First-principles data

U₂ScCs₃Te₆ (space group C2/m) was studied in HSE06 hybrid DFT, where its theoretical band gap equals 1.2 eV.
Within HSE06 hybrid DFT, GaTeI₇ (space group Pc) is found to have a theoretical band gap of 2.4 eV.